Compound, Space group, Theory, Result, experiment
tetragonal Cr3P, "I-4, tetragonal", r²SCAN, elastic constant (C11) 222 GPa; elastic constant (C12) 63.6 GPa; elastic constant (C13) 43.6 GPa; elastic constant (C33) 238 GPa; elastic constant (C44) 98.0 GPa; elastic constant (C66) 98.4 GPa, -
MgSi, P21/m, r²SCAN, unscreened plasma energy of free electrons 3.14 eV; least unscreened plasma energy over polarisations 2.26 eV; lowest plasmon 14.93 eV; sunlight absorbed by an opaque piece 48 %; daylight through a 10 nm film 17 %; width of hyperbolic range 0.03 eV, -
orthorhombic Al5AgPtSr, "Imm2, orthorhombic", r²SCAN, plasma frequency 5.13 eV; rms Fermi velocity 8.72 ×10⁵ m/s; resistivity times mean free path 17.0 ×10⁻¹⁶ Ω m²; lowest plasma frequency 4.77 eV; highest plasma frequency 5.61 eV; resistivity times mean free path along best axis 14.6 ×10⁻¹⁶ Ω m², -
tetragonal CoK5O2S, "P4/mmm, tetragonal", r2SCAN+rVV10, field gradient Vzz (Co) 4.64 ×10²¹ V/m²; field gradient's asymmetry (Co) 0.00; quadrupole coupling size (Co) 47.1 MHz; highest NQR line (Co) 10.1 MHz; field gradient Vzz (O) 0.93 ×10²¹ V/m²; field gradient's asymmetry (O) 0.00, -
ErRu2Ge2, I4/mmm, r²SCAN, colour CIELAB (L*) 72; colour CIELAB (a*) 1; colour CIELAB (b*) 3; colour CIELAB (C*) 4, -
NH4H2PO3, P21/c, r2SCAN+rVV10, energy above hull 8 meV/atom; cohesive energy 3.91 eV/atom; density 1.78 g/cm³, density 1.672 g/cm³ (monoclinic)
triclinic C12H16I3KMnO15, "P1, triclinic", r2SCAN+U+rVV10, shear modulus 8.8 GPa; Young's modulus 23.4 GPa; Poisson ratio 0.32; density 2.59 g/cm³; hydrostatic bulk modulus 19.7 GPa; universal anisotropy index 2.6, -
TiCuAs2, P4/nmm, r²SCAN, quadrupole coupling size (Cu) 4.75 MHz; highest NQR line (Cu) 2.38 MHz, -